{"formula": "hexagonal ordered SrAg4Zn0.5Hg0.5", "sg": "P-6m2", "xc": "BLYP", "atomic volume [A^3/atom]": 24}
{"formula": "rhombohedral Sc3Pb2", "sg": "R-3m", "xc": "LDA", "atomic volume [A^3/atom]": 25}
{"formula": "BeAg2SnS4", "sg": "I-42m", "xc": "PET-OMAD-S (machine-learned potential)", "atomic volume [A^3/atom]": 21}
{"formula": "hexagonal AgCuGa2O4", "sg": "P-6m2", "case": "at 3 GPa", "xc": "r2SCAN+D3(BJ)", "atomic volume [A^3/atom]": 11}
{"formula": "triclinic AgZn2I5", "sg": "P1", "xc": "r2SCAN+D3(BJ)-ATM", "atomic volume [A^3/atom]": 36}
{"formula": "orthorhombic Ca4NBiTe", "sg": "Cmcm", "xc": "PBEsol", "atomic volume [A^3/atom]": 26}
{"formula": "AgCuInGaTe4", "sg": "I-4", "xc": "PBEsol", "atomic volume [A^3/atom]": 30}
{"formula": "monoclinic ordered Mg0.25Cd0.75Te0.5S0.25Se0.25", "sg": "Pm", "xc": "MS1", "atomic volume [A^3/atom]": 31}